Calculated properties

According to r2SCAN meta-GGA, H_i in a-In-W-O (In:W = 5:1) (in charge state +1, bonded as H–O(In)3 with O–In distances 2.14, 2.27, 2.30 Å, next O 1.98 Å from H) (remark: a learned potential made the glass; this method's wavenumbers just missed their lab check) has an O-H stretching vibration wavenumber without anharmonic correction of 3546 cm^-1, a R_O-H of 0.975 Å and a Bader charge on H of 0.61 e.